Simulation summary

At the rev-vdW-DF2 level, Ga1 Ge2 Sb1 Te5 [P3m1] (+1.6% biaxial strain in the (0001) plane, other dimensions held) shows a DOS within ~0.2 eV of EF of 0.282 states/eV per atom, an E_strained − E_unstrained of 4.171 meV/atom and a mean biaxial stress (tension positive) of 1.463 GPa.
According to r2SCAN, Co₇Ni intermetallic [Pmm2] (+1.5% biaxial strain in the (001) plane, other dimensions held) has a DOS within ~0.2 eV of EF of 0.820 states/eV per atom, a spin polarisation near the Fermi level of -70.81 %, a largest single-site spin moment (m_max) of 1.869 μ_B, an E_strained − E_unstrained of 7.000 meV/atom and a mean biaxial stress (tension positive) of 6.992 GPa.
At the PBEsol level, FeNiB₂ (iron nickel boride) [P2₁/m] (+1.6% uniaxial strain along [001]) shows a DOS within ~0.2 eV of EF of 0.465 states/eV per atom, an E_strained − E_unstrained of 1.253 meV/atom and a longitudinal stress in uniaxial tension (+) or compression (−) of 2.434 GPa.
According to PBEsol, Al1 As1 In1 Sb1 [R3m] (on the lattice of GaAlAsSb) (remark: doubtful) has a DOS within ~0.2 eV of EF of 0.050 states/eV per atom.
According to PBE, WCu intermetallic [P4/nmm] (on the lattice of TiCu) has a DOS within ~0.2 eV of EF of 0.655 states/eV per atom and a Fermi velocity averaged over the Fermi surface of 3.604 10⁵ m/s.
At the PBE+D3 level, Ga2 Hg2 Se3 Te1 [P3m1] shows a DOS within ~0.2 eV of EF of 0.522 states/eV per atom.
According to PBE, HfZr₂Se₆ (hafnium zirconium selenide) [Immm] (remark: doubtful) has a DOS within ~0.2 eV of EF of 0.367 states/eV per atom.
According to revPBE, Ti₂PtZn intermetallic [P4mm] has a DOS within ~0.2 eV of EF of 0.624 states/eV per atom and a Fermi velocity averaged over the Fermi surface of 3.204 10⁵ m/s.